CaHf(BO3)2 (R-3) by HSE06 hybrid DFT → calculated smallest direct gap 6.99 eV
BaMnO2 (P3_121) by r2SCAN+U → modulus of elasticity in shear 32 GPa, Young modulus 85 GPa
Lu3Al5O12 (Ia-3d) by HSE06 hybrid DFT → net magnetic moment μ 0.00 μB per atom
LiCd2InS4 (P2/m) by HSE06+D3 → volume per atom 22.4 Å^3/atom
LiCu2TaS4 (P-42m) by r2SCAN+rVV10 → ΔE_f -0.89 eV atom⁻¹
Sr4Nb5O15 (C2/m) by r2SCAN meta-GGA → volume per atom 13.4 Å^3/atom
Ag2AuSc2GaO6 (P-3m1) by r2SCAN meta-GGA → mass density 7.01 g/cm3, cohesion energy 5.18 eV atom⁻¹
La2CuInSe5 (Cmc2_1) by r2SCAN+rVV10 → ΔE_f -1.51 eV atom⁻¹
Cs2Ca6Au2PbSb3 (P4mm), element: Cs by r2SCAN+rVV10, harmonic → lowest zone-centre optical mode frequency calculated with r2SCAN (negative if imaginary) 25 1/cm, ω_max(Γ) (r2SCAN, no LO-TO splitting) 213 1/cm, lowest r2SCAN vibrational frequency among modes that double the unit cell (negative for an imaginary mode) 9 1/cm, largest imaginary phonon frequency (r2SCAN, given as negative, 0 if none) 0 1/cm, maximum phonon frequency (r2SCAN) 229 1/cm, avg. phonon freq. (DFT, r2SCAN) 105 1/cm
AlTa4S8 (P6_3/mmc) by r2SCAN meta-GGA → net magnetic moment μ 0.00 μB per atom
TiGe23N32 (P-43m) by r2SCANh → calculated band gap 3.33 eV
Cs2BaSiO4 (C2/m), (110) face by r2SCAN meta-GGA → γ_surf 0.48 J m⁻²
Mn3Si (P42/n), (110) surface, slab: large by r2SCAN meta-GGA → E_ads(C) from r2SCAN 2.12 eV, E_ads(O) from r2SCAN -0.84 eV, carbon adsorption energy minus oxygen adsorption energy with the r2SCAN meta-GGA functional 2.97 eV
ThNiRhGa2 (P4/nmm), (112) face by RPBE → DFT-RPBE adsorption energy E_ads of C 2.75 eV
NaLiGd2Si4N8 (Pca2_1) by HSE06 hybrid DFT (remark: the magnetic order is undecided) → net magnetic moment μ 0.00 μB per atom
MgCdBe2S4 (Pc) by HSE06 hybrid DFT → calculated band gap 4.17 eV
PbBe2Si2O7 (Pmn2_1) by r2SCAN meta-GGA → volume per atom 10.9 Å^3/atom
Bi6RuO12 (P-1), (01-1) face by r2SCAN meta-GGA → WF 4.50 eV
BiSc4IrSb4I30 (P1) by r2SCAN with spin-orbit coupling → CB-edge spin splitting Δ_c from r2SCAN 16 meV, linear spin-splitting coefficient at the conduction band minimum (r2SCAN) 0.21 eV Å, Rashba contribution to the spin texture at the conduction band edge (r2SCAN) 47 %, single-axis share of the spin texture at the conduction band minimum in r²SCAN 97 %, overall proportion of CBM spin polarization along one axis from r2SCAN 96 %, valley splitting at the valence band maximum (r2SCAN) 0.000 meV
Ba2GeSi (Amm2) by r2SCAN+rVV10 → ΔE_f -0.64 eV atom⁻¹
CsKPbTiO4 (R3) by r2SCAN meta-GGA → electronic part of the relative permittivity at the r²SCAN level 3.20
Ba2Zn2As2O (P-4m2), (112) face by PET-MAD, on structures that it relaxed and DFT didn't (remark: on (112), nearest to Ba and O) → co-adsorption energy of neighbouring CH4 fragments from a machine-learning interatomic potential at its own optimised geometries 0.17 eV
Ba4CuZn3Si19 (R3c) by r2SCAN meta-GGA → ΔE_f -0.24 eV atom⁻¹
KNaPt4Al8 (P3m1) by r2SCAN meta-GGA → calculated band gap 0.00 eV
Mg2CdN2 (P-3m1) by r2SCAN+rVV10 → volume per atom 12.5 Å^3/atom
Cs3La6Sb3TeS5 (P31m) by r2SCAN+rVV10 → mass density 5.04 g/cm3, cohesion energy 4.89 eV atom⁻¹
SrBiSbO6 (P312) by HSE06 hybrid DFT → calculated smallest direct gap 3.44 eV, calculated electronic band gap E_g with SOC included 3.33 eV
NiPt8 (I4/mmm) by r2SCAN meta-GGA → ΔE_f -0.05 eV atom⁻¹
ZnPt2Ru3O12 (Cmm2) by r2SCAN meta-GGA → mass density 8.25 g/cm3, E_compound − E_competing phases 12 meV atom⁻¹, cohesion energy 4.66 eV atom⁻¹, density of states at the Fermi energy 0.16 per eV per atom
SrLaO2(O2) (Cm) by r2SCAN meta-GGA → mass density 4.85 g/cm3, E_compound − E_competing phases 90 meV atom⁻¹, cohesion energy 5.38 eV atom⁻¹
SrPt3Al2 (P6/mmm) by r2SCAN meta-GGA → modulus of elasticity in shear 75 GPa, Young modulus 192 GPa
CaUZr22O24N16 (Pm) by r2SCANh → ΔE_f -2.90 eV atom⁻¹